Calculated properties

Formula & Case & Theory & Remark & Electronic energy of the sixth intermediate relative to the separated reactants (adduct) [kJ/mol] & Electronic energy of the seventh transition state relative to the separated reactants (Si-N breaks) [kJ/mol] & Electronic energy of the product complex relative to the separated reactants [kJ/mol] \\
\hline
the aqueous cleavage of the Si-N bond of Si(NH2)F2-NH2 (a cluster model of silicon nitride) by water (helped by H3PO4) & 3 further explicit waters, etchant at 1 mol/L, associative path & ωB97M-V/SMD//B3LYP-D4 & this method missed its lab check & -167.5 & -99.4 & -172.1 \\